Computed values

compound & symmetry & case & functional & remark & result \\
\hline
Ag5Si & Amm2 & +1% uniaxial strain along [100] & SCC-DFTB (tight binding) & - & volume per atom 19.0 Å^3/atom \\
V4Pd & Fmmm & - & PBEsol & - & average DOS within approximately ±0.2 eV of the Fermi level 1.230 states/eV per atom; Voigt–Reuss–Hill shear modulus 51.04 GPa; modulus of elasticity (Hill average) 141.4 GPa; Voigt-Reuss-Hill Poisson ratio ν_VRH 0.385; polycrystalline longitudinal elastic wave velocity vl 5.929 km s⁻¹; polycrystalline shear wave velocity 2.565 km s⁻¹ \\
SrCaMgIn7 & P-4m2 & - & LDA & - & average DOS within approximately ±0.4 eV of the Fermi level 0.334 states/eV per atom \\
CsHgTlCl6 & P312 & +3% uniaxial strain along [11-20] & AM05 & doubtful & mh* (harmonic average over directions) 7.408 m0 \\
KAgHgS2 & P1 & - & PBEsol & - & theoretical density 5.153 g/cm3; avg. NN distance rNN 2.580 Å; unit-cell edge length a 7.670 Å; lattice constant b 8.349 Å; cell parameter along the c axis 9.876 Å \\
SnAu & R-3m & - & r2SCAN & - & bulk modulus 78 GPa \\
Na2HgSnSe4 & I-42m & - & PBEsol & - & theoretical density 5.703 g/cm3; avg. NN distance rNN 2.737 Å; unit-cell edge length a 7.628 Å; cell parameter along the c axis 6.818 Å; average Na-site bond length (10 nearest neighbors) 3.294 Å \\
Ca2Si3O8 & C2/m & +0.5% biaxial strain in the (001) plane & B3PW91 & - & calculated minimum vertical band gap 6.911 eV; median energy of optical transitions 14.88 eV \\
CrSeBr & C2/m & spins 120° spiral & HSE12 & - & maximum local spin moment 3.032 μ_B; total energy with respect to the solution started from parallel spins 86.73 meV per Cr atom \\
Ca3MgZn3 & Imm2 & - & SOGGA11 & - & calculated bandgap 0.00 eV \\
La2SbBr2 & P-3m1 & - & r2SCAN+D3(BJ) & - & theoretical density 5.348 g/cm3; avg. NN distance rNN 3.120 Å; unit-cell edge length a 4.480 Å; cell parameter along the c axis 9.990 Å; average Sb-site bond length (6 nearest neighbors) 3.169 Å \\
Li10SiP2Se12 & P4_2mc & +1% uniaxial strain along [100] & PBEsol & - & volume per atom 21.7 Å^3/atom \\
GaAl2B2Sb5 & R3m & - & MGGAC & - & lowest photon energy hν with α ≥ 10 μm⁻¹ 2.444 eV; R(589 nm) 32.99 %; real refractive index (589 nm) 3.685; k (589 nm) 0.220; real refractive index (193 nm) 1.241; k (193 nm) 2.671 \\
Fe6NO & R-3 & - & PBEsol & - & stiffness matrix element C13 121.8 GPa; stiffness matrix element C33 272.0 GPa; stiffness matrix element C44 98.00 GPa; maximum local spin moment 1.903 μ_B; Voigt-Reuss-Hill Poisson ratio ν_VRH 0.289; polycrystalline longitudinal elastic wave velocity vl 6.192 km s⁻¹ \\
SmB5C & P4mm & +0.5% biaxial strain in the (001) plane & PBEsol & - & unit-cell edge length a 4.149 Å; cell parameter along the c axis 3.893 Å; theoretical density 5.364 g/cm3; avg. NN distance rNN 1.798 Å; minimum distance from C to its nearest neighbors 1.539 Å; distance from carbon to the furthest atom in its first coordination sphere 1.674 Å \\
BaSrGa2F10 & Imm2 & - & PET-MAD-S 1.6+D3(BJ) (machine-learned potential) & - & minimum optical phonon frequency ω_min at the Γ point (imaginary modes negative) -112.8 1/cm \\
ScTlSe2O8 & P-3m1 & - & MS2 & doubtful & mh* (harmonic average over directions) 3.269 m0 \\
Li6Cu2In & Immm & on the lattice of Cu2Au6In & r2SCAN & - & calculated bandgap 0.00 eV \\
TiCrP & P-62m & +1.6% biaxial strain in the (0001) plane & HSE06 & - & average DOS within approximately ±0.2 eV of the Fermi level 0.300 states/eV per atom; ΔE vs. the undeformed cell 9.347 meV atom⁻¹; mean in-plane normal stress in the tension-positive convention 7.253 GPa \\
Ra2Sr2SiGe & P-4m2 & - & PBEsol & - & Voigt–Reuss–Hill shear modulus 10.66 GPa; modulus of elasticity (Hill average) 27.71 GPa; stiffness matrix element C11 36.62 GPa; stiffness matrix element C12 22.61 GPa; stiffness matrix element C13 9.89 GPa; stiffness matrix element C33 49.83 GPa \\
Hf4VRuN4 & Cm & - & r2SCAN & - & volume per atom 12.5 Å^3/atom \\
Ni3Fe2Co3 & Pm & - & PBEsol & doubtful: the run may have ended in a false, metastable or unconverged electronic or spin state & theoretical density 9.344 g/cm3; avg. NN distance rNN 2.427 Å; unit-cell edge length a 4.908 Å; lattice constant b 3.964 Å; cell parameter along the c axis 8.488 Å; average Ni-site bond length (12 nearest neighbors) 2.451 Å \\
La3Cr2N6 & I4/mmm & spins ferromagnetic & PBEsol & - & volume per atom 13.0 Å^3/atom \\
Co6ZnGe & P4/mmm & spins ferromagnetic & LDA & - & average DOS within approximately ±0.2 eV of the Fermi level 1.389 states/eV per atom; spin polarization P close to the Fermi level -64.90 %; maximum local spin moment 1.597 μ_B \\